MACE-MPA-0 (machine-learned potential) gives Co3Ag3Ga2 in Pmmm a formation energy per atom of 0.15 eV per atom. PET-MAD-S 1.6 (machine-learned potential) predicts that Bi4TeSe3 in R-3m has a formation energy per atom of -0.13 eV per atom. DFT (r2SCAN) gives HfPtSi in F-43m a formation energy per atom of -1.10 eV per atom. optB86b-vdW predicts that CdPbO2 in P4mm (remark: doubtful: it includes the strain energy of another functional's geometry) has a formation energy per atom of -1.03 eV per atom. r2SCAN+D3(BJ)+SOC predicts that AlGa3Sb3As in Cm (remark: doubtful: it includes the strain energy of another functional's geometry) has a formation energy per atom of -0.26 eV per atom. DFT-LDA gives ReSnSe4 in P-6m2 a formation energy per atom of -0.02 eV per atom. DFT-LDA predicts that BiVC2 in R3m has a formation energy per atom of 0.98 eV per atom. optB88-vdW gives BaSrNbTiO6 in Pmmm (remark: doubtful: it includes the strain energy of another functional's geometry) a formation energy per atom of -3.41 eV per atom.